First-principles data

formula & symmetry & functional & shortest distance from Ge to its first shell of neighbours [Å] & longest distance from Ge to its first shell of neighbours [Å] \\
\hline
HfSn$_2$GeN$_4$ & Cm & r²SCAN & 1.828 & 1.894 \\
BiSbGeO5 & Cm & r²SCAN & 1.731 & 1.796 \\